DFT results

[PBEsol] RbMnBi (#129) (remark: not the ground state; doubtful): E_MAE (easy axis > 0) = -0.930 meV atom⁻¹, MCA energy density (+ easy axis, − easy plane) = -4.561 MJ/m³
[LDA] TiTaFeCo (#216), (001) in-plane biaxial strain of -2% (remark: doubtful): E_MAE (easy axis > 0) = -0.027 meV atom⁻¹, MCA energy density (+ easy axis, − easy plane) = -0.336 MJ/m³, orbital contribution to the magnetic moment of the most magnetic element = 0.031 Bohr magnetons, strain-induced change in total energy = 3.496 meV atom⁻¹, average of the two in-plane principal stresses (tension taken as positive) = -1.527 GPa